DFT results

Q: What does r²SCAN give for La₃Mg₂RuO₉ in P2₁/c?
A: The ΔE to next VB (same spin) is 0.00 eV.

Q: What does r2SCAN+rVV10 give for Tl₂NpCl₄F₂ in C2/m?
A: The n(Np 5f) per atom summed over filled states is 3.8, the occupied Np 5f band centre relative to the VBM is -0.74 eV, the n(Cl 3p) per atom summed over filled states is 5.3, the occupied Cl 3p band centre relative to the VBM is -2.39 eV, the n(F 2p) per atom summed over filled states is 5.4 and the occupied F 2p band centre relative to the VBM is -4.34 eV.

Q: What does r²SCAN give for Sc3SiSe2 in Immm?
A: The formation enthalpy is -1.54 eV per atom.

Q: What does r²SCAN give for Ca4RhCu3 in Pmm2?
A: The n(Rh 4d) per atom summed over filled states is 9.0, the occupied Rh 4d band center relative to the Fermi level is -1.71 eV, the n(Cu 3d) per atom summed over filled states is 9.9 and the occupied Cu 3d band center relative to the Fermi level is -3.00 eV.